DFT results

Task: estimate the r2SCAN on HSE06 geometries result for Ti_Al-Ge_Al in AlN (charge -1, spin 1/2, about Cs symmetry, nucleus: N with 3 Al at 1.80 to 2.00 Å and 1 Ti at 1.88 Å, 1.88 Å from the atom with the most spin).
Answer: e²Qq/h (¹⁴N) 0.95 MHz and N↑ − N↓ in the atom's Voronoi cell -0.011 electrons

Task: estimate the r2SCAN on HSE06 geometries result for Be_B-Al_B in h-BN [P6_3/mmc, No. 194] (at the measured lattice, charge 0, spin 1/2, about C1 symmetry, nucleus: N with 3 B at 1.43 to 1.47 Å, 2.46 Å from the atom with the most spin).
Answer: e²Qq/h (¹⁴N) 0.49 MHz and N↑ − N↓ in the atom's Voronoi cell 0.025 electrons